crystal  symmetry  case  method  remark  average Fermi velocity [10⁵ m/s]
tetragonal CGe2Sn  #115  in the unit cell of SnSiGe2  DFT-PBEsol  doubtful  3.017
orthorhombic ordered W0.5Mo0.5Rh  #25  -  DFT (LDA)  doubtful  4.983
cubic Cu3Ir  #221  -  SCAN+rVV10  -  4.089
cubic AuBiSn  #216  -  rev-vdW-DF2  -  7.810
cubic Pt3V  #221  +2% [111] uniaxial strain, lateral dimensions fixed  MN15-L  doubtful  2.922
tetragonal SiTa3  #139  -  DFT-PBEsol  doubtful  3.121
ZrMo  P4/nmm  -  r²SCAN+D3(BJ)-ATM  doubtful  3.788
ScInCdAl  Pmmm  -  WC  doubtful  7.245
rhombohedral AuBCa2  #160  in the unit cell of Ca2IrB  rev-vdW-DF2  doubtful  3.773
tetragonal GaIr2Mn  #123  -  BLYP  doubtful  2.629
trigonal AgSb2  #164  -  DFT-r2SCAN  doubtful  9.165
tetragonal Pt2W  #139  -  DFT-r2SCAN  doubtful  2.437
tetragonal CuGaNi2  #123  in the unit cell of Pt2CuGa  DFT-r2SCAN  doubtful  3.253
hexagonal CaLa3  #187  -  r²SCAN-L  doubtful  1.801
tetragonal Al2ZnZr  #123  -  MS-PBEl  doubtful  8.157
tetragonal AgCd2Pt  #123  in the unit cell of Mg2PtAg  LDA+SOC  doubtful  7.609
hexagonal Ga2Mg  #191  -  DFT-HSE06  doubtful  15.49
orthorhombic ordered Ba0.5Sr0.25Ca0.25  #65  -  AM05  doubtful  3.066
tetragonal Cd3Pt  #123  -  TPSS  doubtful  8.507
tetragonal Cu2LaY  #123  -  HISS+SOC  doubtful  6.001
cubic Pd3Rh  #221  in the unit cell of Pd3Ag  DFT-HSE06  doubtful  2.874
tetragonal GaMgZr2  #123  -  MS2  doubtful  3.398
cubic Au2LiSn  #225  -  DFT-r2SCAN  doubtful  10.89
orthorhombic GeHf  #63  -  AM05  doubtful  4.816